{"formula": "ZnO (10-10)/Zn2SnO4 (101) [spinel (111)] heterointerface", "xc": "r2SCAN+rVV10 with HSE06 band edges", "valence offset (film less substrate) [eV]": 0.767, "conduction offset (film less substrate) [eV]": 0.473}
{"formula": "Co2Si (001)/Fe2O3 (01-12) interface", "xc": "r2SCAN+rVV10", "shortest distance across [Å]": 1.69}
{"formula": "(100) tetragonal Al1 Co6 Ge1 surface", "sg": "P4/mmm, No. 123", "xc": "DFT (r2SCAN)", "surface energy [J/m²]": 1.96}
{"formula": "Al (110)/TlAsS2 (001) interface", "xc": "r2SCAN+rVV10", "shortest distance across [Å]": 2.24, "interface dipole [eV]": 0.231}
{"formula": "rhombohedral InSe (0001)/GaAs (111)B heterointerface", "xc": "r2SCAN+rVV10 with HSE06 band edges", "valence offset (film less substrate) [eV]": -1.40, "conduction offset (film less substrate) [eV]": -1.58}
{"formula": "Pt (100)/LaInO3 (100) interface", "xc": "r2SCAN+rVV10", "shortest distance across [Å]": 2.04, "interface dipole [eV]": 1.39}
{"formula": "tetragonal Ba1 Cu2 S2", "sg": "I41/amd, No. 141", "xc": "DFT (r2SCAN)", "energy of formation [eV per atom]": -1.08}
{"formula": "Ta2C (01-11)/cubic ZnS (110) interface", "xc": "r2SCAN+rVV10", "shortest distance across [Å]": 2.13, "interface dipole [eV]": 0.189}
{"formula": "WB2 (10-12)/NaMgAs (001) interface", "xc": "r2SCAN+rVV10", "shortest distance across [Å]": 2.46, "interface dipole [eV]": 2.11}
{"formula": "orthorhombic Hf1 N5 Sc4", "sg": "Immm, No. 71", "xc": "DFT (r2SCAN)", "density [g/cm³]": 6.25, "energy above competing phases [meV/atom]": 6, "cohesive energy [eV/atom]": 6.83, "states at Fermi level [per eV per atom]": 0.13}
{"formula": "Re on InGaP2(110)", "xc": "r2SCAN with HSE06 band edges", "remark": "this method failed a lab check: a barrier's change between two contacts on one III–V crystal; this method failed a lab check: a barrier's change between two nitrides or other such compounds on Si or Ge", "electron barrier [eV]": 0.400, "hole barrier [eV]": 1.33}
{"formula": "Bi2O2Se (101)/hexagonal ZnS (10-10) [4H polytype] heterointerface", "xc": "r2SCAN+rVV10 with HSE06 band edges", "valence offset (film less substrate) [eV]": 0.315, "conduction offset (film less substrate) [eV]": -2.18}
{"formula": "Ni3Sn4 (001)/PdSe2 (001) interface", "xc": "r2SCAN+rVV10", "remark": "this method failed a lab check: work of separation", "work of separation [J/m²]": 0.917}
{"formula": "Tc (0001)/rhombohedral LaAlO3 (0001) interface", "xc": "r2SCAN+rVV10", "shortest distance across [Å]": 2.14, "interface dipole [eV]": 1.59}
{"formula": "Al (110)/Gd2BiO2 (101) interface", "xc": "r2SCAN+rVV10", "work of separation [J/m²]": 1.16, "shortest distance across [Å]": 1.79, "contact potential [eV]": 2.11}
{"formula": "K2S3 (110)/MgGeAs2 (100) interface", "xc": "r2SCAN+rVV10", "work of separation [J/m²]": 0.529, "shortest distance across [Å]": 2.34, "interface dipole [eV]": -1.09}